First-principles data

An O atom (bonded to 2 In and 2 Zn at 2.05 to 2.24 Å) in amorphous multicomponent oxide with In, Ga and Zn cations in a mole ratio of 5:1:6 (quenched sample no. 7, free of defects) was studied in DFT (r2SCAN) (remark: such values missed their lab check; a learned potential made the glass), where its ¹⁷O QCC (C_Q) equals 4.82 MHz and its EFG asymmetry parameter η equals 0.68.
Within optB88-vdW//rev-vdW-DF2, the reaction SiH2I2* → SiHI2* + H* on Si-terminated IrSi(011) (axes b < a < c) precovered with 2.5 CH2CHCH2 per nm² (periodic surface cell of 1.57 square nanometres) (remark: not checked against measurements; it may split as it lands; the layer rearranges into a higher form than its reference, and a lower one may exist) is found to have a surface reaction energy ΔE, each adsorbate in its own cell of -1.64 eV.
Within ωB97M-V/C-PCM//B3LYP-D4, the cleavage of the Hf–O bond by aqueous F⁻ in the Hf(OH)3-OHf(OH)3 cluster model of HfO2 (pathway with the entering group first bound to the metal, at 1 M etchant with 6 more explicit waters) (remark: this method missed its lab check; the change with temperature is unreliable; the metal has fewer neighbors than in many solids, so may react far more easily than its film; the metal may hold too few waters; ωB97M-V's barriers on metals are below measured ones; forms with a further bridge, which can be much lower, were left out) is found to have a log10 of the Eyring rate constant per bond (s⁻¹) at 80 °C and 1 M etchant of 5.7.
Within hybrid DFT (HSE06), an N vacancy near the interface of SiO2 on Si3N4 (model 2) (z = 4.9 Å into a-Si3N4 (z = 0 at interface 2), bonding neighbors: 3 Si) (remark: one site in one model; its rebonding leaves an atom further out short of a bond; this method missed its lab check) is found to have a defect level (+3/+1) above E_V of a-Si3N4 of 1.29 eV, a trap level (+3/+1) below E_C of a-Si3N4 of 3.15 eV, a defect level (+3/+1) above E_V of a-SiO2 of 3.91 eV and a trap level (+3/+1) below E_C of a-SiO2 of 3.57 eV.
An O atom (bonded to 2 Ga and 1 Zn; 3.44 Å from the defect) at interstitial H (charge -1; as H on metal; nearest metals Ga at 1.6 Å, Zn at 1.9 Å, Ga at 3.0 Å, Ga at 3.3 Å and Ga at 3.6 Å) in amorphous gallium zinc oxide with an atomic Ga:Zn ratio of 2:1 was studied in HSE06 on r2SCAN geometries (remark: such values missed their lab check; a learned potential made the glass; usually not the lowest form at this charge; includes a lasting rearrangement of the glass), where its ¹⁷O QCC (C_Q) equals 5.35 MHz.
A substitutional nickel impurity at the platinum site in PtAl2 (space group Fm-3m) was studied in PBEsol on r2SCAN geometries (remark: not checked against measurements), where its Ni impurity formation energy, referenced to bulk Ni and bulk Pt equals 1.37 eV.
Within ωB97M-V//r2SCAN+rVV10, the ligand transfer F* + SiCl4 → Cl* + SiFCl3, which hands Cl to a top Sc atom (originally bonded to 6 F) on sixfold-coordinated site on ScF3(100) (in-plane supercell area: 1.62 nm2) (remark: r2SCAN+rVV10 missed its lab check on barriers) is found to have an activation energy from the adsorbed state of 0.27 eV, a TS energy relative to separated reactants of -0.40 eV and a backward barrier from the adsorbed product state of 0.79 eV.
Within DD-PBE0 on HSE06 geometries, Hf on La's site next to interstitial O in hexagonal La2O3 (space group P-3m1) (charge 0, spin 1/2, about Cs symmetry, nucleus: Hf with 5 O at 2.00 to 2.11 Å, part of the defect, 3.32 Å from the atom with the most spin) (remark: this charge is never the stable one) is found to have a N↑ − N↓ in the atom's Voronoi cell of 0.000 electrons.
Within HISS, a single H substituting for one O in amorphous In–Hf oxide of composition In:Hf = 5:1 (site-averaged, E_F at the CBM, relative to ½O2 and ½H2) (remark: a learned potential made the glass; not checked against measurements) is found to have an E^f (q = +1) of 3.61 eV.
Within PW6B95-D3(BJ)//ωB97X-D3(BJ), the gas-phase ligand exchange SiBr(CH3)3 + Al(CH3)3 → Si(CH3)4 + Al(CH3)2Br (remark: not checked against measurements) is found to have a reaction enthalpy ΔH_r (298 K) of -62.5 kJ mol⁻¹.
a Si dangling bond (backed by two C and one N) with an added Cl near the nitrided SiO2/4H-SiC(11-20) interface (interface 2, depth 0.7 Å on the 4H-SiC side) was studied in DFT (r2SCAN) (remark: one site in one model; shallow levels aren't counted; a lower structure may be missing), where its lowest-energy charge state throughout the 4H-SiC gap equals 0.00 e.
the reaction MoO2(acac)2* + O* → MoO2(acac)* + CH3C(O)2CHC(CH3)O* on Mo(321) precovered with 7.8 O per nm² (1.67 nm² cell, acac: acetylacetonate) was studied in RPBE//rev-vdW-DF2 (remark: the clean surface was searched harder than the layer; only an estimate, as no saddle converged; it binds differently on the clean surface; the clean surface's cell may differ in width; the clean surface's value is doubtful), where its ΔΔE_TS (covered − clean, each vs. gas phase) equals 4.15 eV.
Within rev-vdW-DF2, an ordered monolayer of the sulfonic acid C4H10O3S (R-SO3H → RSO3* + H*, R = butyl, H* on a surface anion) on bare RuO2(110) surface (3.4 × 10¹⁴ molecules/cm², 2 per cell) (remark: this kind of calculation missed its lab check; r2SCAN+rVV10's magnetism here may be an artefact; such tilts were far too large; without spin, though the layer may be magnetic) is found to have an average chain tilt angle with respect to the surface normal of 42.5 deg.
Be on Ga's site next to Si on Ga's site in wurtzite GaN (space group P63mc) (charge 0, Cs symmetry, local vibrational mode: the 8th highest of 9, in a phonon gap) was studied in DFT (r2SCAN), where its kinetic energy distribution (KED) fraction for the Si atom in the defect equals 0.43, its fraction of the mode's kinetic energy on one N atom 1.78 Å from the defect Si atom equals 0.11, its fraction of the mode's kinetic energy on one N atom 1.79 Å from the defect Si atom equals 0.10, its fraction of the mode's kinetic energy on a nearby Ga atom (larger contribution of 2 such atoms) equals 0.06, its fraction of the mode's kinetic energy on a nearby Ga atom (smaller contribution of 2 such atoms) equals 0.06 and its fraction of the mode's kinetic energy on one N atom 1.80 Å from the defect Si atom equals 0.04.
Within r2SCAN on HSE06 geometries, a substitutional titanium impurity at the hafnium site paired with the nitrogen interstitial in monoclinic HfO2 (space group P21/c) (charge +2, spin 1/2, about C1 symmetry, nucleus: O with 1 N at 1.35 Å, 1 Ti at 2.18 Å and 2 Hf at 2.30 to 2.43 Å, 1.35 Å from the atom with the most spin) (remark: in a test radical the isotropic part was over 25% off the all-electron value) is found to have a Fermi contact hyperfine coupling a_iso of ¹⁷O of -24.7 MHz and an anisotropic ¹⁷O hyperfine coupling constant b (A∥ = a + 2b) of -25.2 MHz.
An O atom (neighbours Ga at 1.90 Å (which has 4 O), Ga at 1.91 Å (4 O), Zn at 2.11 Å (5 O), In at 2.27 Å (5 O)) in amorphous InGaZnO4 cooled from the melt at 270 K/ps (pristine, quenched model 7, 1 eV broadening, energies calibrated against the measured ZnO peak) was studied in r2SCAN with half a core hole (remark: such values missed their lab check; a learned potential made the glass), where its O K-edge absorption onset at a cross section of 0.25 Mb equals 532.45 eV, its O K-edge XAS centroid (528–548 eV) equals 539.02 eV, its energy position of peak 1 of 3 in the O K-edge X-ray absorption near-edge structure equals 535.0 eV, its O K-edge NEXAFS peak energy (2nd peak out of 3) equals 537.0 eV and its energy position of peak 3 of 3 in the O K-edge absorption spectrum equals 538.9 eV.